With GGA-PBEsol, we obtain for a slab model of the (001) surface of Hf₄VC₅ (roughly 11 Å in thickness, a {100} face of the cubic parent, outermost carbon substituted with silicon) a WF of 4.32 eV.
Calculations on a FeCo₂Al₈(001) slab (space group Immm) (film 15.9 angstroms in thickness) with LDA (remark: not the ground state; doubtful) yield a WF of 4.44 eV.
Calculations on GdNi₇O₁₂ (space group Im-3) with HSE yield an electronic density of states near the Fermi level (within about 0.4 eV) of 0.111 states/eV per atom, a spin polarization near the Fermi level of 100 % and a maximum site-projected spin moment of 6.986 μ_B.
With r²SCAN, we obtain for a slab model of the (001) surface of LaPdGe₂ (~9 Å thick) an electronic density of states near the Fermi level (within about 0.2 eV) of 0.438 states/eV per atom.
Calculations on the (010) surface of InHBr (space group C2/m) (13.1 Å film) with HSE yield a theoretical lowest direct bandgap of 2.882 eV.
With SCAN, we obtain for the (100) surface of K2HOBr (space group P21/m) (12.6 Å film) an ionisation energy of 4.69 eV.
With GGA-PBEsol, we obtain for Pd5Au (space group C2/m) an electronic density of states near the Fermi level (within about 0.2 eV) of 1.809 states/eV per atom, a polycrystalline shear modulus in the Voigt-Reuss-Hill approximation of 50.89 GPa, a Young's modulus (Voigt–Reuss–Hill average) of 140.7 GPa, a Poisson's ratio (Voigt–Reuss–Hill average) of 0.383, an aggregate compressional wave velocity V_P of 4.451 km/s and an aggregate shear-wave velocity V_S of 1.941 km/s.
Calculations on Ni₄ZnAl (space group C2/m) with PET-OMat-S (machine-learned potential) yield a lowest ω_opt(Γ) (< 0 if imaginary) of 105.7 cm-1.
Calculations on Cr₃Ru (space group P4/mmm) with GGA-PBEsol yield an electronic density of states near the Fermi level (within about 0.2 eV) of 1.015 states/eV per atom, a mean Fermi velocity ⟨v_F⟩ of 3.161 10⁵ m/s, a spin polarization near the Fermi level of 12.65 %, a polycrystalline shear modulus in the Voigt-Reuss-Hill approximation of 128.8 GPa, a Young's modulus (Voigt–Reuss–Hill average) of 334.6 GPa and an elastic stiffness c11 of 484.8 GPa.
With MACE-MPA-0 (machine-learned potential), we obtain for Cu6BiSbTe8 (space group Amm2) a polycrystalline shear modulus in the Voigt-Reuss-Hill approximation of 9.71 GPa, a Young's modulus (Voigt–Reuss–Hill average) of 27.05 GPa, a maximum zone-centre phonon frequency ω_max of the modelled cell of 165.5 cm-1, a mixing enthalpy with respect to I-42m Cu₃BiTe₄ and I-42m Cu₃SbTe₄ of 0.814 meV per atom, a Poisson's ratio (Voigt–Reuss–Hill average) of 0.393 and an aggregate compressional wave velocity V_P of 2.984 km/s.
Calculations on a laurionite-type SrHOI(010) slab (film 10.5 angstroms in thickness) with GGA-PBEsol yield an E_surf of 0.48 J/m².
With r²SCAN, we obtain for In₃AlSb₂As₂ (space group Amm2) a formation enthalpy of -0.30 eV atom⁻¹.
Calculations on a WRu₃(100) slab (space group I4/mmm) (film 5.7 angstroms in thickness) with r²SCAN yield a WF of 4.78 eV.
Calculations on P substituting for O (site 1 of 2) in YLu2ScO6 (space group R3) (1 in 24) with HSE yield a theoretical maximum bandgap in the neighbourhood of the Fermi energy of 2.555 eV, a theoretical energy gap between occupied and unoccupied states of 1.572 eV, a total spin magnetic moment of the cell of 1 μ_B and a maximum site-projected spin moment of 0.456 μ_B.
Calculations on a ScPdAuZn(110) slab (space group F-43m) (film 9.0 angstroms in thickness) with r2SCAN+D3(BJ) yield an E_surf of 1.55 J/m².
Calculations on A15 V₃Al with r²SCAN yield a magnetic moment per atom of 0.45 μ_B/atom.